Crystal & Case & Functional & Remark & Result \\
\hline
gaseous GeF4(NMe3) & name: tetrafluoro(trimethylamine)germanium & G0W0@ωB97X-D3(BJ)//ωB97X-D3(BJ) & not checked against measurements & vertical ionization energy from occupied level 14 (counted from the HOMO, degenerate levels as one) 21.5 eV; vertical ionization energy from occupied level 15 (counted from the HOMO, degenerate levels as one) 24.3 eV; vertical ionization energy from occupied level 16 (counted from the HOMO, degenerate levels as one) 30.4 eV; vertical ionization energy from occupied level 17 (counted from the HOMO, degenerate levels as one) 35.2 eV; vertical ionization energy from occupied level 18 (counted from the HOMO, degenerate levels as one) 36.4 eV \\
gaseous GaH2(OtBu) & name: (tert-butoxo)dihydridogallium & G0W0@ωB97X-D3(BJ)//ωB97X-D3(BJ) & not checked against measurements & vertical ionization energy from occupied level 14 (counted from the HOMO, degenerate levels as one) 26.4 eV; vertical ionization energy from occupied level 15 (counted from the HOMO, degenerate levels as one) 30.1 eV \\
gaseous GaMe2(dmae) & name: (2-dimethylaminoethoxo)dimethylgallium & G0W0@ωB97X-D3(BJ)//ωB97X-D3(BJ) & not checked against measurements & vertical ionization energy from occupied level 14 (counted from the HOMO, degenerate levels as one) 17.2 eV; vertical ionization energy from occupied level 15 (counted from the HOMO, degenerate levels as one) 19.5 eV; vertical ionization energy from occupied level 16 (counted from the HOMO, degenerate levels as one) 21.3 eV; vertical ionization energy from occupied level 17 (counted from the HOMO, degenerate levels as one) 21.6 eV; vertical ionization energy from occupied level 18 (counted from the HOMO, degenerate levels as one) 23.9 eV; vertical ionization energy from occupied level 19 (counted from the HOMO, degenerate levels as one) 24.0 eV \\